Calculated properties

* orthorhombic NaNiO2 (sodium nickelate) (Pmmn, No. 59), (100) facet, film thickness 7.0 Å: HSE06 (remark: doubtful: it includes the strain energy of another functional's geometry) γ_surf 1.02 J/m^2
* monoclinic HNiOCl (Cm, No. 8), Pd on the Ni site (PdNi), site fraction 1/9: r²SCAN (remark: doubtful: it includes the strain energy of another functional's geometry) ΔE_sub 1.93 eV
* monoclinic scandium gallium aluminum nitride (Sc2GaAlN4) (C2/m, No. 12), (010) facet, film thickness 6.1 Å: GGA-PBEsol ionization potential (IP) 4.02 eV
* monoclinic Sn3Ge2S2Se8 (Cm, No. 8), ultrathin sheet, N = 2 layers: rVV10 cleavage energy 0.42 J/m^2
* orthorhombic Ti2GeO6 (C222, No. 21): GW (G₀W₀@PBE) theoretical energy band gap 6.30 eV
* YNiGe3 (Cmmm), (100) surface, 6.1 Å film: PET-OMAD-S (machine-learned potential) γ_surf 1.26 J/m^2
* Ti2Pt2GaSb (I-42d): PET-OMat-S+D3(BJ) (machine-learned potential) formation energy -0.81 eV atom⁻¹
* orthorhombic barium gold oxide (BaAu2O2) (Fddd, No. 70), La on the Ba site (LaBa), site fraction 1/6: PET-OMat-S (machine-learned potential) ΔE_sub -0.97 eV
* tetragonal La-Zn compound La3Zn2(101) slab (I4/mmm, No. 139), film thickness 7.3 Å: GGA-PBEsol (remark: doubtful: this method may have relaxed the cell to another structure than the given one) electron work function 3.37 eV
* monoclinic lithium bismuth antimonide (Li6BiSb) (C2/m, No. 12): vdW-DF2 (remark: doubtful: it includes the strain energy of another functional's geometry) formation energy -0.63 eV atom⁻¹
* monoclinic InAlPSb (P2_1/m, No. 11): PET-OMAD-S (machine-learned potential) incompressibility 50 GPa
* tetragonal strontium gold zinc silicide (Sr2Au4ZnSi3) (P-4m2, No. 115), neutral Sr monovacancy (VSr), 30-atom supercell, referenced to the pure elements: r2SCAN+D3(BJ) energy of formation 3.86 eV
* Ti5Ta3N4 (P4mm), W substituting for Ti (site 1 of 5), 1 in 20: r2SCAN+SOC (remark: doubtful: it includes the strain energy of another functional's geometry) ΔE_sub 0.34 eV
* rhombohedral cobalt tin fluoride (CoSnF6) (R-3, No. 148), (10-10) facet, film thickness 7.6 Å: r²SCAN total magnetic moment per atom 0.38 μ_B/atom
* rhombohedral potassium silver aluminum fluoride (KAg2AlF6) (R-3, No. 148), Hg on the Al site (HgAl), site fraction 1/4: r2SCAN+rVV10 ΔE_sub 10.07 eV
* orthorhombic lead tin selenide (Pb5Sn2Se7) (Immm, No. 71), neutral Se monovacancy (VSe) (site 3 of 4), 28-atom simulation cell: r²SCAN average nearest-neighbor outward relaxation at the defect site -0.102 Å, greatest distance moved by any host atom 0.268 Å